First-principles data

Formula & Space group & Case & Method & Remark & Result \\
\hline
Cd$_2$ZnSe$_3$ & P3m1, trigonal & -1% uniaxial strain along [0001] & PET-OMAD-S (machine-learned potential) & - & energy relative to the unstrained structure 0.552 meV/atom; uniaxial stress σ (positive in tension) -0.685 GPa \\
ordered Sn$_{0.5}$Ge$_{0.25}$Si$_{0.25}$ & Pmm2, orthorhombic & -1.5% uniaxial strain along [010] & SevenNet-0 (machine-learned potential) & doubtful: it relaxed to a cell whose proportions differ from the given one's by over 8% & volume 28.2 Å3/atom \\